| compound | symmetry | case | theory | result |
|---|---|---|---|---|
| ZrTiSe3Te | Cm, #8 | at 4.5 GPa | TM | computed VBM–CBM gap 0.0 eV |
| NbMoSe4 | P-3m1 | -0.75% uniaxial strain along [11-20] | r²SCAN+D3(BJ) | length of lattice vector a 3.378 Å; c 25.83 Å; theoretical density 6.598 g/cm³; average nearest-neighbor distance 2.557 Å; minimum first-shell distance around Mo 2.538 Å; largest Mo–ligand distance in the first coordination shell 2.546 Å |